Q: What does SevenNet-0 (machine-learned potential) give for the potassium silver oxide KAgO in No. 139?
A: The ΔEf is -0.8 eV atom⁻¹.